Simulation summary

Q: What does r²SCAN+rVV10 give for one CH4 molecule in glassy TiSi$_{2}$O$_{6}$ (at one cell's bottleneck, in a ring of 2 Ti, 5 Si and 7 O atoms, centred 1.8 Å from the nearest atom of the undisturbed glass, closest contact H to O 1.99 Å, at the transition state) (remark: a learned potential made the glass; bonds of the glass change; a lower path may be missing)?
A: The 13th highest harmonic frequency of the guest (host atoms fixed) is 270 cm-1 and the 14th highest harmonic frequency of the guest (host atoms fixed) is 180 cm-1.

Task: estimate the r²SCAN+rVV10 result for one NO molecule in glassy As$_{2}$Se$_{3}$ (at rest in the deepest energy well of a single cell, centered 2.7 Å from the closest atom of the undisturbed matrix, with a closest contact of 2.91 Å between N and Se) (remark: a learned potential made the glass; the search can miss sites where the gas takes an electron or reacts).
Answer: highest harmonic normal-mode frequency of the gas species with the glass network fixed 1840 cm-1, harmonic vibrational frequency of the guest's 2nd highest mode with the glass atoms frozen 210 cm-1, 3rd highest harmonic frequency from the guest-only partial Hessian 110 cm-1, 4th highest harmonic frequency of the guest (host atoms fixed) 90 cm-1, 5th highest harmonic frequency of the guest (host atoms fixed) 90 cm-1 and 6th highest harmonic frequency of the guest (host atoms fixed) 60 cm-1